Computed values

monoclinic RuCoIr2Si8 in P2/m, under uniaxial strain of +1.5% in the [010] direction by PBE -> a 6.920 Å, cell parameter along the b axis 3.943 Å, c lattice constant 6.955 Å, crystal density 7.169 g/cc, mean nearest-neighbor separation 2.371 Å, minimum first-shell coordination distance d_min of Ru 2.414 Å
monoclinic In3NP2 in Pm, -2.4% isotropic strain within the (001) plane by r²SCAN -> a 6.694 Å, cell parameter along the b axis 3.863 Å, c lattice constant 9.817 Å, crystal density 5.500 g/cc, mean nearest-neighbor separation 2.308 Å, minimum first-shell coordination distance d_min of In 2.178 Å
hexagonal Ti5FeSn3 in P6_3/mcm by PBE -> a 8.253 Å, c lattice constant 5.472 Å
monoclinic CoNiGeSi in Pm, +1% isotropic strain within the (001) plane by LDA -> a 5.246 Å, cell parameter along the b axis 3.236 Å, c lattice constant 11.42 Å, crystal density 7.483 g/cc, mean nearest-neighbor separation 2.271 Å, minimum first-shell coordination distance d_min of Ni 2.241 Å
tetragonal Na3CuO3 in P4_2/mnm, +1.5% isotropic strain within the (110) plane by PBEsol -> a 9.198 Å, c lattice constant 4.502 Å, crystal density 3.149 g/cc, mean nearest-neighbor separation 2.018 Å, minimum first-shell coordination distance d_min of Cu 1.827 Å, maximum first-shell Cu–neighbour separation r_max 1.883 Å
tetragonal LaYAl2O6 in I-42m, under an applied pressure of 1.5 GPa by PBEsol -> a 5.243 Å, c lattice constant 7.524 Å, crystal density 6.065 g/cc, mean nearest-neighbor separation 1.989 Å, minimum first-shell coordination distance d_min of Al 1.881 Å, maximum first-shell Al–neighbour separation r_max 1.893 Å
monoclinic Ga2B3N3As2 in Cm, under an applied pressure of 6 GPa by PBE -> a 9.919 Å, cell parameter along the b axis 3.176 Å, c lattice constant 7.670 Å, crystal density 5.554 g/cc, mean nearest-neighbor separation 1.735 Å, minimum first-shell coordination distance d_min of B 1.507 Å
orthorhombic TiWAl4 in Amm2 by PBE -> a 4.049 Å, cell parameter along the b axis 3.852 Å, c lattice constant 11.96 Å, crystal density 6.048 g/cc, mean nearest-neighbor separation 2.689 Å
monoclinic Pt4S3Se4Te in Pm by rev-vdW-DF2 -> a 7.341 Å, cell parameter along the b axis 3.681 Å, c lattice constant 9.555 Å, crystal density 8.493 g/cc, mean nearest-neighbor separation 2.388 Å, β (conventional cell) 91.50 degrees
Ge7Sn in Cm by PBEsol -> a 15.16 Å, cell parameter along the b axis 4.080 Å, c lattice constant 7.064 Å, crystal density 5.381 g/cc, mean nearest-neighbor separation 2.478 Å, β (conventional cell) 117.7 degrees
rhombohedral GeBi2Te4 in R3m by rVV10 -> a 4.423 Å, c lattice constant 42.33 Å, crystal density 6.955 g/cc, mean nearest-neighbor separation 3.075 Å [measured: GeBi2Te4 (trigonal, R-3m): density 7.512 g/cm³ (X-ray density)]
tetragonal elemental iron in I4/mmm by PBE -> a 2.420 Å, c lattice constant 3.695 Å, crystal density 8.572 g/cc, mean nearest-neighbor separation 2.420 Å [measured: Fe (bc cubic, Im-3m): density 7.86 g/cm³ (293 K)]